Simulation summary

We ran r2SCAN+D3(BJ) on the (10-10) surface of Ca2Cu3Ga (P63/mmc) (9.2 Å film) and found that its near-Fermi-level density of states (DOS, window half-width ≈ 0.2 eV) is 0.469 states/eV per atom.

We ran DFT-HSE06 on a (11-20)-oriented surface of rhombohedral Sr3Ca5 (R-3m, #166) (8.0 Å thick film) and found that its work function is 2.71 eV.

We ran DFT-HSE06 on Cu_Fe in cubic Co2FeAl (Fm-3m, #225) (doped with 25% copper) and found that its near-Fermi-level density of states (DOS, window half-width ≈ 0.4 eV) is 0.216 states/eV per atom, its spin polarization P close to the Fermi level is 13.31 %, its total magnetic moment per cell is 19 Bohr magnetons and its largest single-site spin moment (m_max) is 3.190 Bohr magnetons.

When neutral Vac_Cs in β-CsBiS2 (P21/c, #14) (32-atom simulation cell) is calculated with r2SCAN+D4, the total magnetic moment per cell is 1 Bohr magnetons and the largest single-site spin moment (m_max) is 0.150 Bohr magnetons.